First-principles data

tetragonal CrNi6Sb [P4/mmm], under uniaxial strain of +1.6% in the [110] direction, other dimensions fixed | DFT (PBEsol) | net moment 0.3 μB per atom
rhombohedral NaZn4As3 [R-3m], uniaxial strain ∥ [11-20]: +0.8% | DFT (r2SCAN) | energy relative to the unstrained cell 0.375 meV/atom | uniaxial stress, positive in tension 0.848 GPa
Zr3Ir2RhAl3 [P-62m] | OFR2 | density of states within about 0.2 eV of the Fermi level 0.523 states/eV per atom
orthorhombic CrIrTe [Cmcm], at 4 GPa | r²SCAN+D3(BJ) | volume 19 Å³ per atom